Crystal & Case & Method & Remark & ⁷¹Ga NMR quadrupolar coupling parameter C_Q [MHz] \\
\hline
reduced-density amorphous InGaZnO$_{4}$ (ρ = 4.75 g cm⁻³) & Ga atom (bonded to 4 O; 2.42 Å from the defect) at interstitial H (charge +1; as a hydroxyl; nearest metals Ga at 2.4 Å, Zn at 2.5 Å, Zn at 2.7 Å, Zn at 2.7 Å and Zn at 3.2 Å) & HSE06 on r2SCAN geometries & such values missed their lab check; a learned potential made the glass; the sign means little, as η is near 1 & -18.8 \\